DFT results

When tetragonal Al8Cr4Tm (I4/mmm, #139) is calculated with r²SCAN (remark: 4f moments left out), the logarithmic volume derivative of the magnetic moment is 1.04 and the bulk modulus is 97.8 GPa.

We ran r²SCAN on monoclinic Ag2La2Mg3 (C2/m, #12) and found that its Ag–Ag nearest-neighbor distance is 2.87 Å, its minimum Mg–Ag interatomic distance is 2.88 Å and its minimum La–Ag interatomic distance is 3.10 Å.

When CaZr2Zn6 (P6/mmm) is calculated with r²SCAN, the net magnetic moment μ is 0.0 μB per atom.

We ran r2SCAN+rVV10 on triclinic CsS3Sn (P-1, #2) and found that its electron density-of-states effective mass is 1.1 m₀, its CB effective density of states at room temperature is 2.9e+19 per cm³, its energy difference between the first and second conduction bands is 0.62 eV, its effective mass (holes) is 4.1 m₀, its hole DOS effective mass is 4.8 m₀ and its N_V (300 K) is 2.6e+20 per cm³.